the gas-phase dissociative electron attachment e⁻ + NCl2Br → NCl2 + Br⁻; PBE0-D3(BJ)//ωB97X-D3(BJ) (remark: not checked against measurements); thermochemical onset at 0 K: -2.33 eV
gas-phase dissociative electron attachment e⁻ + SeHEt → SeEt + H⁻; CCSD(T)//ωB97X-D3(BJ) (remark: not checked against measurements); thermochemical onset at 0 K: 2.49 eV
reaction Zr(NH$_2$)(g) + e⁻ → Zr(g) + NH$_2$⁺(g) + 2e⁻; CCSD(T)//ωB97X-D3(BJ) (remark: not checked against measurements; a ground state's spin is unsure; an atom's spin-orbit lowering may be too small); thermochemical onset at 0 K: 15.16 eV
gas-phase dissociative ionization e⁻ + InH(OMe) → In(OMe)⁺ + H + 2 e⁻; r2SCAN-D4//ωB97X-D3(BJ) (remark: not checked against measurements); thermochemical onset at 0 K: 9.25 eV
gas-phase ion-pair formation e⁻ + CMe4 → CH2tBu⁺ (rearranged) + H⁻ + e⁻, parent molecule: neopentane; B2GP-PLYP-D3(BJ)//ωB97X-D3(BJ) (remark: not checked against measurements); thermochemical onset at 0 K: 10.20 eV
gas-phase dissociative ionization e⁻ + SnMe2I2 → SnMe2I⁺ + I + 2 e⁻; r2SCAN-D4//ωB97X-D3(BJ) (remark: not checked against measurements); thermochemical onset at 0 K: 9.61 eV
dissociative electron ionisation of an isolated MoCl$_5$(OH) molecule into MoCl$_4$(OH)⁺, atomic chlorine and 2 outgoing electrons; PBE0-D3(BJ)//ωB97X-D3(BJ) (remark: not checked against measurements); thermochemical onset at 0 K: 10.27 eV
the gas-phase dissociative ionization e⁻ + Fe(NO)2 → Fe(NO)⁺ + NO + 2 e⁻; ωB97M-V//ωB97X-D3(BJ) (remark: not checked against measurements; spin-contaminated); thermochemical onset at 0 K: 9.45 eV
the gas-phase dissociative ionization e⁻ + IrO2(OH)2 → IrO2(OH) + OH⁺ + 2 e⁻; r2SCAN-D4//ωB97X-D3(BJ) (remark: not checked against measurements); thermochemical onset at 0 K: 14.93 eV
dissociative electron capture by gaseous CHF$_3$ to give CHF$_2$⁻ and atomic fluorine; PBE0-D3(BJ)//ωB97X-D3(BJ) (remark: not checked against measurements); thermochemical onset at 0 K: 4.81 eV
gas-phase dissociative electron attachment e⁻ + Ta(NtBu)Br → TaBr⁻ + NtBu; B2GP-PLYP-D3(BJ)//ωB97X-D3(BJ) (remark: not checked against measurements; a ground state's spin is unsure); thermochemical onset at 0 K: 5.06 eV
the gas-phase ion-pair formation e⁻ + AsH2Cl → AsH2⁺ + Cl⁻ + e⁻; r2SCAN-D4//ωB97X-D3(BJ) (remark: not checked against measurements); thermochemical onset at 0 K: 9.21 eV
dissociative electron capture by gaseous AsCl$_3$ to give AsCl$_2$⁻ and atomic chlorine; PBE0-D3(BJ)//ωB97X-D3(BJ) (remark: not checked against measurements; a ground state's spin is unsure); thermochemical onset at 0 K: 1.50 eV
gas-phase DEA reaction WF$_3$Cl$_2$ + e⁻ → WF$_2$Cl$_2$ + F⁻; r2SCAN-D4//ωB97X-D3(BJ) (remark: not checked against measurements); thermochemical onset at 0 K: 1.76 eV
Sn⁺ + SiH$_3$ + 2e⁻ product channel in the electron ionization of gas-phase Sn(SiH$_3$); r2SCAN-D4//ωB97X-D3(BJ) (remark: not checked against measurements); thermochemical onset at 0 K: 9.34 eV
dissociative electron ionisation of an isolated GeH(SiH$_3$) molecule into Ge(SiH$_3$)⁺, atomic hydrogen and 2 outgoing electrons; B2GP-PLYP-D3(BJ)//ωB97X-D3(BJ) (remark: not checked against measurements); thermochemical onset at 0 K: 10.28 eV